Mg3Bi2O (Cmcm); r2SCAN+rVV10; contrast of the reflectance between polarisations at 633 nm: 49 points; mean ε2 of the transitions between bands from 800 to 2500 nm: 8.5; mean absorption of a small sphere in water from 700 to 1350 nm: 5.3 μm² per μm³; mean absorption of a small sphere in water from 400 to 700 nm: 20.6 μm² per μm³
Sc4Se3S (R-3m); r2SCAN; contrast of the reflectance between polarisations at 633 nm: 4 points; mean ε2 of the transitions between bands from 800 to 2500 nm: 18.6; mean absorption of a small sphere in water from 700 to 1350 nm: 8.1 μm² per μm³; mean absorption of a small sphere in water from 400 to 700 nm: 39.0 μm² per μm³
tetragonal Sr2TaNb4O9 (P4/mmm); r2SCAN; contrast of the reflectance between polarisations at 633 nm: 0 points; mean ε2 of the transitions between bands from 800 to 2500 nm: 7.4; mean absorption of a small sphere in water from 700 to 1350 nm: 8.0 μm² per μm³; mean absorption of a small sphere in water from 400 to 700 nm: 20.0 μm² per μm³
trigonal Sc2TiN3 (P-3m1); r2SCAN; contrast of the reflectance between polarisations at 633 nm: 10 points; mean ε2 of the transitions between bands from 800 to 2500 nm: 10.7; mean absorption of a small sphere in water from 700 to 1350 nm: 19.3 μm² per μm³; mean absorption of a small sphere in water from 400 to 700 nm: 14.0 μm² per μm³
NaSc2S3 (P63/mmc); r2SCAN; contrast of the reflectance between polarisations at 633 nm: 3 points; mean ε2 of the transitions between bands from 800 to 2500 nm: 4.7; mean absorption of a small sphere in water from 700 to 1350 nm: 21.0 μm² per μm³; mean absorption of a small sphere in water from 400 to 700 nm: 7.5 μm² per μm³
rhombohedral LaThN2 (R-3m); r2SCAN; contrast of the reflectance between polarisations at 633 nm: 3 points
trigonal TmMn2O6 (P-31m); r2SCAN; contrast of the reflectance between polarisations at 633 nm: 4 points; mean ε2 of the transitions between bands from 800 to 2500 nm: 3.9; mean absorption of a small sphere in water from 700 to 1350 nm: 5.2 μm² per μm³; mean absorption of a small sphere in water from 400 to 700 nm: 2.3 μm² per μm³
orthorhombic SrRhO3 (Pnma); r2SCAN; contrast of the reflectance between polarisations at 633 nm: 2 points; mean ε2 of the transitions between bands from 800 to 2500 nm: 8.8; mean absorption of a small sphere in water from 700 to 1350 nm: 4.9 μm² per μm³; mean absorption of a small sphere in water from 400 to 700 nm: 28.8 μm² per μm³
3R-NbS2, wavelength: 633, thickness: 10; r2SCAN; contrast of the reflectance between polarisations at 633 nm: 9 points
half-Heusler MgPtSb; r2SCAN; contrast of the reflectance between polarisations at 633 nm: 0 points; mean ε2 of the transitions between bands from 800 to 2500 nm: 9.5; mean absorption of a small sphere in water from 700 to 1350 nm: 7.4 μm² per μm³; mean absorption of a small sphere in water from 400 to 700 nm: 25.7 μm² per μm³
tetragonal Cu5S4 (I-42m); r2SCAN+rVV10; contrast of the reflectance between polarisations at 633 nm: 6 points
tetragonal Sn4Se4Br (I4/m); r2SCAN+rVV10; contrast of the reflectance between polarisations at 633 nm: 15 points
Al11S16 (P-4m2); r2SCAN; contrast of the reflectance between polarisations at 633 nm: 0 points; mean ε2 of the transitions between bands from 800 to 2500 nm: 1.5; mean absorption of a small sphere in water from 700 to 1350 nm: 4.4 μm² per μm³; mean absorption of a small sphere in water from 400 to 700 nm: 0.8 μm² per μm³